Simulation summary

crystal & symmetry & case & theory & remark & result \\
\hline
pristine Si(100) with tilted dimers in a p(2×2) arrangement & - & reaction PH2(tBu) → PH(tBu)* + H* (PH2(tBu) = (tert-butyl)phosphine), 1.18 nm² periodic slab model & optB88-vdW//r2SCAN+rVV10 & not checked against measurements & E(adsorbed products) − E(separated reactants), with the surface annealed -2.12 eV \\
gaseous FeI2 & - & name: iron diiodide & ωB97M-V//ωB97X-D3(BJ) & - & Fe 3d AO contribution to the excess-electron MO (optimized anion) 71 %; Fe 4s AO contribution to the excess-electron MO (optimized anion) 27 %; RMS radius of the excess-electron orbital in the relaxed anion 1.3 Å \\
β-Ga$_{2}$O$_{3}$ & No. 12 & C atom occupying an O lattice site adjacent to H at an interstitial site, lowest-energy structure taken separately for each charge & r2SCAN & not checked against measurements & minimum eigenvalue of the elastic dipole tensor P(q = +3), electron chemical potential at the VBM (positive for a defect that expands the host) -0.7 eV; intermediate principal component of the defect elastic dipole in charge state +3, Fermi energy at the valence-band maximum, positive for a defect that expands the host 13.0 eV; P$_{1}$ in the +3 charge state for E$_{F}$ = E$_{v}$ (elastic dipole principal values ordered P$_{1}$ ≥ P$_{2}$ ≥ P$_{3}$, positive for dilatation of the crystal) 20.5 eV \\
wurtzite GaN doped with 33.3% Gd on the cation sites & - & (0001) film, ε$_{xx}$ = ε$_{yy}$ = -2%, single SQS cell (Ga$_{32}$Gd$_{16}$N$_{48}$) & r2SCAN+rVV10 & - & average Born effective charge of Ga perpendicular to the c axis 2.70 e; mean transverse (Born) effective charge Z*$_{T}$ of Ga for displacement and polarization along c 2.81 e; average Born effective charge of Gd perpendicular to the c axis 3.26 e; mean transverse (Born) effective charge Z*$_{T}$ of Gd for displacement and polarization along c 3.40 e; average Born effective charge of N perpendicular to the c axis -2.89 e; mean transverse (Born) effective charge Z*$_{T}$ of N for displacement and polarization along c -3.01 e \\
Ga-doped 3C-SiC (F-43m) with 3.7% of the C sites substituted (1.8×10²¹ cm⁻³) & - & periodic charge-neutral doping, pristine r2SCAN lattice constants, SOC not included & LAK on r2SCAN geometries & not checked against measurements; the valence band edge is ill-defined & theoretical mean energy of the lowest majority-spin impurity band in the gap (above the valence band edge) 0.43 eV; theoretical bottom of the lowest majority-spin impurity band in the gap (above the valence band edge) -0.05 eV; theoretical top of the lowest majority-spin impurity band in the gap (above the valence band edge) 1.46 eV; occupancy of the lowest majority-spin impurity band in the band gap 100 %; share on Ga of the lowest majority-spin impurity band in the gap 32 %; share on Ga's neighbors of the lowest majority-spin impurity band in the gap 29 % \\
reaction Ti(N(CH3)2)2Cl2(g) + 3 SiH2Cl2(g) → TiSi2(s) + 2 CH3NCH2(g) + SiCl2(g) + H2(g) + 6 HCl(g) & - & - & RPBE//rev-vdW-DF2 & this method missed its lab check, putting depositions too far uphill & ΔE$_{elec}$ of reaction 8.22 eV; reaction free energy at 200 °C with each gas at 1 bar 4.00 eV; reaction free energy at 300 °C with each gas at 1 bar 3.22 eV; reaction free energy at 400 °C with each gas at 1 bar 2.44 eV \\
cubic TiN & No. 225 & iodine trapped by the nitrogen vacancy, I neighbouring 6 Ti and 12 N, vacancy creation included, I from HI precursor giving off H$_{2}$, N removed to its elemental phase & PBEsol on rescaled r2SCAN geometries & not checked against measurements; the small cell strains the trapped impurity, raising its energy & solution energy E$_{sol}$ excluding zero-point energy 10.89 eV; dissolution energy with r2SCAN zero-point correction 10.92 eV \\
O-site N in amorphous In-Ga mixed oxide ([In]:[Ga] = 1:5) & - & O site, originally CN = 3 with r(O–Ga) = 1.80, 1.85, 1.95 Å, E$_{C}$ − E$_{F}$ = 0, w.r.t. ½N$_{2}$ and ½O$_{2}$ & HSE06 (relaxed in HSE06) & a learned potential made the glass; not checked against measurements, and a related check on crystals missed; one site in one model & charged-state formation energy (q = +1) 6.77 eV; charged-state formation energy (q = 0) 4.82 eV; charged-state formation energy (q = -1) 3.93 eV \\